First-principles data

* Cs2Pb2Cl3Br3 (space group No. 8), (100)-plane biaxial strain: -0.8%: LDA lattice parameter a 8.160 Å, unit cell dimension b 7.888 Å, c-axis length 11.24 Å, density 4.713 g cm⁻³, nearest-neighbor distance averaged over all atoms 2.975 Å, minimum distance from Cl to its nearest neighbors 2.744 Å
* Mo2CoAl (space group No. 216), same cell size and shape as Cr2CoAl: LDA magnetic moment 0.00 μB/atom